First-principles data

formula	symmetry	system	functional	remark	substitutional energy [eV]
W₂S₃Te	P3m1	Cl-for-S substitution (ClS) (site 3 of 3), 1 of 12 replaced	PET-OMAD-S (machine-learned potential)	doubtful: it includes the strain energy of another functional's geometry	1.09
Zn₃S₂Se	P3m1	In-for-Zn substitution (InZn) (site 6 of 6), 1 of 18 replaced	r2SCAN	-	1.96
Hf₃ZrO₈	Pmm2	Nb-for-Hf substitution (NbHf) (site 2 of 2), 1 of 6 replaced	MACE-MPA-0 (machine-learned potential)	-	2.92
C15 HfV₂	Fd-3m	Mn-for-Hf substitution (Mn_Hf), 1 of 8 replaced	SCAN	doubtful: it includes the strain energy of another functional's geometry	0.81
wurtzite ZnTe	-	Bi-for-Te substitution (BiTe), 1 of 18 replaced	LDA	doubtful: it includes the strain energy of another functional's geometry	1.98
LiSbSn₂O₆	R3	In-for-Sn substitution (InSn) (site 1 of 2), 1 of 6 replaced	rev-vdW-DF2	-	0.04
HfZrS₄	P2/m	Sb-for-Hf substitution (SbHf), 1 of 4 replaced	LDA	doubtful: it includes the strain energy of another functional's geometry	4.99
CsCd₄As₃	P4/mmm	Sr-for-Cs substitution (SrCs), 1 of 4 replaced	r2SCAN	-	0.33
LiCd5O3F5	R3m	Ga substituting for Cd (next to 1 F and 3 O), 1 in 10	LDA	doubtful: it includes the strain energy of another functional's geometry	-1.52
Bi₂Sb₄Te₉	P1	P-for-Te substitution (PTe) (site 3 of 9), 1 of 18 replaced	PBE+D3(BJ)	-	1.02
SrAg₄PbO₄	C2	P-for-O substitution (PO) (3-fold site), 1 of 12 replaced	MACE-MPA-0 (machine-learned potential)	-	2.49
Al4Hf2C5	C2/m	Ta substituting for Hf, 1 in 6	PBEsol	doubtful: it includes the strain energy of another functional's geometry	0.69
Sn₂SiGe₃	P3m1	Al-for-Sn substitution (AlSn) (next to 4 Sn), 1 of 12 replaced	r2SCAN	-	-0.38
GeSi3	P3m1	Al substituting for Ge, under -1.5% of biaxial strain in the (0001) plane, 1 in 9	PW91	doubtful: it includes the strain energy of another functional's geometry	0.52
InCu₃O₂	R-3m	Hg-for-In substitution (HgIn), 1 of 4 replaced	PW91	doubtful: it includes the strain energy of another functional's geometry	0.08
GaAlN₂	Pmn2₁	Si-for-Ga substitution (SiGa), 1 of 8 replaced	LDA	doubtful: it includes the strain energy of another functional's geometry	0.63
A15 Nb₃Sn	Pm-3n	Pb-for-Sn substitution (PbSn), 1 of 8 replaced	SevenNet-l3i5 (machine-learned potential)	-	1.11
OICl	R-3	N-for-O substitution (NO), 1 of 12 replaced	PBEsol	-	3.22
cubic AlN	F-43m	C-for-N substitution (CN), 1 of 27 replaced	SevenNet-0+D3(BJ) (machine-learned potential)	-	4.03
B₂Al₃P₄As	R3m	O-for-P substitution (OP) (site 2 of 4), 1 of 16 replaced	r2SCAN+D3(BJ)	doubtful	-2.42
Cu₃Al	P4/mmm	Cd-for-Al substitution (CdAl), 1 of 8 replaced	PET-OMat-S (machine-learned potential)	-	1.06
Au5Cd8	I-43m	Ag substituting for Au (13-fold site), 1 in 10	LDA	doubtful: it includes the strain energy of another functional's geometry	0.16
SrCuOS	Pm	As-for-S substitution (AsS) (next to 1 Cu), 1 of 8 replaced	r2SCAN	doubtful: it includes the strain energy of another functional's geometry	1.17
VSi₃C₄	P3m1	B-for-C substitution (B_C) (site 4 of 4), 1 of 16 replaced	r2SCAN	doubtful: it includes the strain energy of another functional's geometry	1.90
HfZrTi₂N₄	I-4m2	Mo-for-Ti substitution (MoTi) (site 1 of 2), 1 of 8 replaced	r2SCAN	doubtful: it includes the strain energy of another functional's geometry	3.10
Sc3AlN4	R-3m	Hg substituting for Al, 1 in 4	PET-OMat-S+D3(BJ) (machine-learned potential)	-	6.92
MgCdZnO₃	P3m1	Cu-for-Mg substitution (CuMg), 1-in-4 doping, with -1% equibiaxial strain parallel to (0001)	PBE+D3	doubtful: it includes the strain energy of another functional's geometry	5.07
Ba₂RuTaO₆	Fm-3m	Mo-for-Ta substitution (MoTa), 1 of 4 replaced	revTPSS	doubtful: it includes the strain energy of another functional's geometry	3.00
wurtzite SiGe	P6₃mc	P-for-Ge substitution (PGe), 1 of 24 replaced	PBE	doubtful: it includes the strain energy of another functional's geometry	0.35
rutile TiO2	P42/mnm	F substituting for O, under -1.2% of biaxial strain in the (001) plane, 1 in 16	revPBE	-	-0.58
InGaSSe	R3m	N-for-S substitution (NS) (next to 3 In), 1 of 8 replaced	LDA	doubtful: it includes the strain energy of another functional's geometry	2.51
Ta₂NbC₃	C2/m	P-for-C substitution (PC) (site 2 of 2), 1 of 15 replaced	PBEsol	-	1.58